MgLaY (space group I4mm, tetragonal)
functional: optB86b-vdW
remark: doubtful: it includes the strain energy of another functional's geometry
enthalpy of mixing ΔH_mix from the P4/mmm end members MgLa2 and MgY2: -0.951 meV atom⁻¹